{"compound": "hexagonal intermetallic ZnAl3", "space_group": "P-6m2, no. 187", "method": "PET-OMAD-S (machine-learned potential)", "G_Hill [GPa]": 10.66, "Hill Young's modulus EH [GPa]": 30.58, "elastic stiffness coefficient c11 [GPa]": 106.0, "elastic stiffness coefficient c12 [GPa]": 68.85, "elastic stiffness coefficient c13 [GPa]": 56.97, "elastic stiffness coefficient c33 [GPa]": 126.2}
{"compound": "SrCu2SiS3Se", "space_group": "P1", "method": "DFT-r2SCAN", "reciprocal of the direction-averaged inverse hole effective mass [m0]": 0.909, "G_Hill [GPa]": 20.28, "Hill Young's modulus EH [GPa]": 52.85, "νH": 0.303, "isotropic aggregate VP [km s⁻¹]": 4.200}
{"compound": "tetragonal Cd2ZnSe3 (cadmium zinc selenide)", "space_group": "I-4m2, no. 119", "method": "DFT-PBEsol", "remark": "without LO-TO splitting", "ω_max(Γ) [1/cm]": 205}
{"compound": "rhombohedral HgHfO3 (mercury hafnium oxide)", "space_group": "R-3c, no. 167", "method": "DFT-HSE06", "volume [Å³ per atom]": 13.0}
{"compound": "trigonal Sr3Ti2SnO9 (strontium titanium tin oxide)", "space_group": "P-3m1, no. 164", "method": "SevenNet-l3i5 (machine-learned potential)", "elastic stiffness coefficient c44 [GPa]": 95.16, "νH": 0.255, "isotropic aggregate VP [km s⁻¹]": 7.230, "transverse wave speed cT in a polycrystalline solid [km s⁻¹]": 4.147, "θD from elastic constants [K]": 586.3}
{"compound": "Ta3Co", "space_group": "P4/mmm", "method": "DFT-PBEsol", "remark": "without LO-TO splitting", "ω_max(Γ) [1/cm]": 203}
{"compound": "Fr2WOCl5", "space_group": "I4mm", "method": "DFT-PBEsol", "B0 [GPa]": 11}
{"compound": "orthorhombic intermetallic Ta3W4Mo", "space_group": "Pmm2, no. 25", "method": "DFT-r2SCAN", "volume [Å³ per atom]": 16.9}
{"compound": "monoclinic YPbGe (yttrium lead germanide)", "space_group": "Pm, no. 6", "method": "DFT-HSE06", "calculated band-gap energy [eV]": 0.00}
{"compound": "rhombohedral InPSnS", "space_group": "R3m, no. 160", "method": "AM05", "remark": "doubtful: it includes the strain energy of another functional's geometry", "formation energy [eV/atom]": -0.13}
{"compound": "zinc blende Si0.5Ge0.5", "system": "(111)-plane biaxial strain: +1.2%", "method": "DFT-PBEsol", "volume [Å³ per atom]": 21.6}
{"compound": "trigonal LiTiTe2 (lithium titanium telluride)", "space_group": "P-3m1, no. 164", "method": "GAM", "volume [Å³ per atom]": 25.3}
{"compound": "Ag2InAlS2Se2", "space_group": "C2", "method": "MACE-MPA-0+D3(BJ) (machine-learned potential)", "largest normal-mode wavenumber at the simulation cell's Brillouin-zone center [1/cm]": 427.3}
{"compound": "monoclinic BaHBrCl", "space_group": "Pm, no. 6", "method": "DFT-r2SCAN", "static k value": 8.2}
{"compound": "trigonal Pb4CdSnTe6 (lead cadmium tin telluride)", "space_group": "P-3m1, no. 164", "method": "DFT-r2SCAN", "lowest ω_opt(Γ) (< 0 if imaginary) [1/cm]": 17.42}
{"compound": "rhombohedral ordered ZnGa1.5Al0.5O4", "space_group": "R-3m, no. 166", "system": "(0001)-plane biaxial strain: +1.5%", "method": "DD-RSH-CAM", "calculated band-gap energy [eV]": 6.26}
{"compound": "Cs3RbNa2Sb2", "space_group": "P3m1", "method": "DFT-PBEsol", "remark": "doubtful", "reciprocal of the direction-averaged inverse hole effective mass [m0]": 0.834}
{"compound": "Sr2Cu2In", "space_group": "Immm", "method": "DFT-r2SCAN", "B0 [GPa]": 42}
{"compound": "CuInAl4O8", "space_group": "F-43m", "method": "DFT (LDA)", "remark": "doubtful: it includes the strain energy of another functional's geometry", "formation energy [eV/atom]": -2.73}
{"compound": "ScPd5Sb", "space_group": "P4/mmm", "method": "DFT-PBEsol", "B0 [GPa]": 157}
{"compound": "rhombohedral Au2GeSb", "space_group": "R-3m, no. 166", "method": "MS-B86bl", "volume [Å³ per atom]": 20.8}
{"compound": "cubic intermetallic HfPdAgCd", "space_group": "F-43m, no. 216", "method": "DFT-PBEsol", "elastic stiffness coefficient c44 [GPa]": 69.84, "unscreened plasma energy averaged over polarisation directions [eV]": 4.660, "direction-averaged ρλ [10⁻¹⁶ Ω m²]": 11.83, "νH": 0.385}
{"compound": "hexagonal intermetallic BaIr", "space_group": "P6_3/mmc, no. 194", "method": "DFT-r2SCAN", "ρλ product along [001] [10⁻¹⁶ Ω m²]": 7.490}
{"compound": "LaScPt2", "space_group": "Amm2", "method": "PET-MAD-S 1.6 (machine-learned potential)", "formation energy [eV/atom]": -1.22}